Calculations on H$_2$O adsorbed on α-cristobalite SiO$_2$(101) with 2.4 –OSi(CH3)3 and 2.4 –OH per nm² (coverage 0.61 per nm², intact) with RPBE-D3//r2SCAN+rVV10 (remark: not checked against measurements; one of several forms of this termination) yield an adsorption energy, defined as E(adsorbate/surface) − E(surface) − E(free adsorbate) of -0.63 eV. Calculations on an ordered monolayer of the sulfonic acid C10H5F17O3S (R-SO3H → RSO3* + ½ H2, R = 1H,1H,2H,2H-perfluorodecyl) on clean W(110) single-crystal surface (2.83 molecules per nm², 1 per cell) with optB88-vdW on rev-vdW-DF2 geometries (remark: not checked against measurements; noisy by about 0.05 eV) yield a φ (uncoated substrate) of 5.08 eV. With harmonic transition-state theory on RPBE//rev-vdW-DF2, we obtain for the reaction C2H2* → 2 CH* on Mo/Si-terminated tetragonal MoSi2(110) a log10(k$_1$/s⁻¹), forward step, T = 200 °C of -4.4, a log10(k$_1$/s⁻¹), forward step, T = 300 °C of -1.3, a log10(k$_1$/s⁻¹), forward step, T = 400 °C of 0.9, a 300 °C reverse rate constant per site at unit coverages, log10(k/s⁻¹) of -7.6 and a log10 of the reactive sticking probability at 300 °C of 0.0. With r²SCAN, we obtain for Sn on Ga's site in β-Ga2O3 (C2/m) (octahedral Ga site, charge +1) a tin–oxygen distance for the 3 closest oxygen neighbors of 2.03 Å, a radial force constant k$_r$ between Sn and each of its 3 nearest O neighbours of 11.1 eV/Å², an interatomic distance r(Sn–O) to the 4th closest O atom of 2.08 Å, a k$_{stretch}$(Sn–O) for the 4th nearest O of 8.2 eV/Å², a distance from Sn to each of its 5th through 6th closest O neighbors of 2.10 Å and a k$_{stretch}$(Sn–O) for the 5th–6th nearest O of 6.4 eV/Å².